Simulation summary

With MACE-MPA-0 (machine-learned potential), we obtain for a Ta atom occupying a Ti lattice site in Ti2MoGe6 (C222, #21) (1 in every 8 substituted) a substitution energy E_sub of 0.7 eV.
With MS-PBEl, we obtain for a P atom occupying a Te lattice site (next to 1 Ca and 5 La) in CaLa4Te5 (I4/m, #87) (1 in every 15 substituted) (remark: doubtful: it includes the strain energy of another functional's geometry) a substitution energy E_sub of -0.3 eV.
With r2SCAN+rVV10, we obtain for Sn substituting for Nb in fergusonite YNbO4 (C2/c) (1 in 4) (remark: doubtful: it includes the strain energy of another functional's geometry) a substitution energy E_sub of 6.7 eV.
With r2SCAN, we obtain for a Zr atom occupying a Ga lattice site in digallium pentatelluride (I4/m, #87) (1 in every 8 substituted) a substitution energy E_sub of -0.1 eV.